Simulation summary

alpha-Al₂O₃ [R-3c], pair made of Al-site Ca and Cu at an interstitial site, charge state -1, total spin 1/2, approximate point group C3 by DD-PBE0 on HSE06 geometries (remark: this charge is never the stable one) → total spin-up minus spin-down population of the Al atoms 0.34 electrons, total spin-up minus spin-down population of the Ca atoms 0.00 electrons, total spin-up minus spin-down population of the Cu atoms 0.23 electrons, total spin-up minus spin-down population of the O atoms 0.44 electrons